Calculated properties

| crystal | symmetry | case | theory | remark | surface energy σ [J/m²] |
|---|---|---|---|---|---|
| W4Mo | Fmmm | (010) surface, 4.5 Å film | DFT (r2SCAN) | doubtful: it includes the strain energy of another functional's geometry | 3.31 |
| LiGaO2 | I41/amd | (001) surface, 4.3 Å film | DFT-PBEsol | - | 1.18 |